We ran HSEsol+SOC on a (100)-cut slab of HfGeTe (roughly 10 angstroms thick) and found that its density of states within about 0.2 eV of the Fermi energy is 0.237 states/eV per atom.
We ran HSE06 on Ga-site Al in Ga2SSe2 [I4_1md] (sublattice concentration 1/12) and found that its theoretical maximum bandgap in the neighbourhood of the Fermi energy is 2.860 eV and its theoretical HOMO-LUMO gap is 2.860 eV.
We ran HSE06 on Au4Ga3Sb3 [P3m1] and found that its density of states within about 0.4 eV of the Fermi energy is 0.298 states/eV per atom.
When a (001)-oriented surface of TaNi [P4/nmm] (film 17.3 angstroms in thickness) is calculated with HISS+SOC, the density of states within about 0.2 eV of the Fermi energy is 0.431 states/eV per atom.